Calculated properties

At the r2SCAN+rVV10 level, a free-standing (100) film of 8 cation layers cut from tetragonal (P42/nmc) ZrO2 (indexed on a 3.6 × 3.6 × 5.2 Å cell, 2×1 cell, bare) (remark: not checked against measurements; it may have no barrier to the lower form; only metastable) shows a mean bond length in cation plane 1 from the higher-E_vac surface of 2.058 Å, a mean bond length in cation plane 2 from the higher-E_vac surface of 2.146 Å, a mean bond length in cation plane 3 from the higher-E_vac surface of 2.155 Å, a mean bond length in cation plane 4 from the higher-E_vac surface of 2.155 Å, a mean bond length in cation plane 5 from the higher-E_vac surface of 2.157 Å and a mean bond length in cation plane 6 from the higher-E_vac surface of 2.175 Å. At the DFT-r2SCAN level, the nitrogen–vacancy complex (N_{O}–V_{O}) in zircon (ZrSiO4) (charge state +3) (remark: such values missed their lab check) shows an initial-state O 1s BE shift vs. pristine bulk (one atom, 1.8 Å from defect center) of 3.25 eV, an initial-state O 1s BE shift vs. pristine bulk (one atom, 2.6 Å from defect center) of 0.78 eV, an initial-state O 1s BE shift vs. pristine bulk (one atom, 2.7 Å from defect center) of 0.81 eV, an initial-state Si 2p BE shift vs. pristine bulk (one atom, 2.9 Å from defect center) of 0.96 eV, an initial-state O 1s BE shift vs. pristine bulk (one atom, 3.1 Å from defect center) of 1.20 eV and an initial-state O 1s core-level binding-energy shift relative to the perfect crystal (single atom 3.2 Å from the defect center, lower value of the 2 inequivalent sites at that distance) of 0.81 eV. According to DFT (LDA), perovskite BaTiO3 with 1 W for Ti and 1 Ba vacancy in 8 formula units (lowest arrangement found, stress-free, space group R3m, pseudocubic axes a ≤ b ≤ c, single domain at 0 K and fixed strain) (remark: the same calculation in r2SCAN+rVV10 missed its lab check; the field probably drives it into or near another form; the cell is polar, so this may be a frozen ferroelectric's response) has a large-signal permittivity along c over ±1 MV/cm of 117, a field-induced polarization at 1 MV/cm along c (stiffer field polarity) of 6.18 μC cm⁻², a volumetric energy density stored at a c-axis bias of 1 MV/cm of the stiffer polarity of 2.82 J/cm³, an induced polarization at 1 MV/cm in the softer direction along the c axis of 14.42 μC cm⁻² and a c-axis energy storage density (ESD) at 1 MV/cm for the softer polarity of 7.10 J/cm³. At the DFT-r2SCAN level, the 108 O atoms in amorphous In-Ga-O with In:Ga = 1:5 (quenched structure 4, no defects) (remark: not checked against measurements; a learned potential made the glass) shows a site-to-site standard deviation of the initial-state oxygen 1s core-level shift of 0.41 eV, a most negative deviation of the initial-state oxygen 1s binding energy from its mean of -1.02 eV and a most positive initial-state O 1s chemical shift from the average binding energy of these oxygen atoms of 1.01 eV. At the r2SCAN molecular dynamics level, one impact of a neutral 25 eV Kr atom on reconstructed F-terminated a-SiO2 surface (θ = 0° from the surface normal, impact parameter b = 0.56 Å (F, depth 1.4 Å) and 0.92 Å (Si, depth 2.3 Å), T_slab = 0 K, depth = 0 at the topmost host atom, negative above) (remark: one trajectory, not a mean; a learned potential made the glass) shows a distance from the projectile to the nearest atom at 1.3 fs of 3.38 Å, a distance from the projectile to the nearest atom at 9.8 fs of 2.74 Å, a distance from the projectile to the nearest atom at 18.5 fs of 2.15 Å, a distance from the projectile to the nearest atom at 28 fs of 1.84 Å, a distance from the projectile to the nearest atom at 41.2 fs of 2.04 Å and a distance from the projectile to the nearest atom at 57.6 fs of 2.07 Å. At the LAK on r2SCAN geometries level, a Zn atom (with a share of the trapped electrons; neighbours O at 1.95, 2.00 and 2.15 Å; nearest metal In at 2.72 Å; 1.75 Å from the defect) at an O vacancy (charge 0; the missing O was bonded to 2 In and 2 Zn; nearest metals In at 1.5 Å, Zn at 1.8 Å, Zn at 2.2 Å, Ga at 3.0 Å and In at 3.1 Å) in amorphous mixed oxide of indium, gallium and zinc in the atomic proportions 1:1:4 (remark: such values missed their lab check; a learned potential made the glass) shows a nuclear quadrupole coupling constant C_Q of ⁶⁷Zn of 17.5 MHz and an electric-field-gradient (EFG) asymmetry η of 0.04. At the HISS level, an interstitial N2 molecule in amorphous Ga-Zn oxide (Ga:Zn = 2:1) (mean over sites beside voids, Fermi level at the conduction band minimum, against N2 gas) (remark: a learned potential made the glass; not checked against measurements; without dispersion) shows a formation energy in charge state 0 of 0.79 eV. At the r2SCAN+rVV10 on rescaled r2SCAN geometries level, the F–vacancy complex in Hf (P63/mmc) (F coordinated by 3 Hf) (remark: not checked against measurements) shows a binding energy of interstitial fluorine to the vacancy excluding ZPE (positive for attraction) of 0.72 eV and an Eb(F–vacancy) for interstitial F (positive = bound, incl. r²SCAN ZPE) of 0.71 eV.